With PW91, we obtain for ordered HgS0.6Se0.4 (space group R3m) ((0001) plane strained biaxially by -1%) an energy relative to the unstrained cell of 1.316 meV/atom and a mean in-plane stress, positive in tension of -0.750 GPa.
With rigid-ion Morse (force field), we obtain for ordered Ge0.75Si0.25O2 (space group P2) ((100) plane strained biaxially by -2.25%) an energy relative to the unstrained cell of 17.03 meV/atom and a mean in-plane stress, positive in tension of -13.79 GPa.